- CH7P7O4 [Pc]: DFT (r2SCAN) hole conductivity effective mass (directional harmonic mean) 1.515 m₀
- CdPb2Se4Sn [Cmmm]: DFT (r2SCAN) (remark: doubtful: two programs disagree under PBEsol) optical constant n at 589 nm 4.766
- Ba2O9SrTi3 [Cm], +4.5% shear strain between [001] and [100]: DFT (r2SCAN) mean NN distance 2.058 Å, d_min(Ti–first shell) 1.879 Å, distance from Ti to its farthest first-shell neighbor 2.133 Å
- AgIn2MnTe4 [I-42m], +3% biaxial strain in the (001) plane, other dimensions held: hybrid DFT (HSE06) calculated bandgap energy 0.00 eV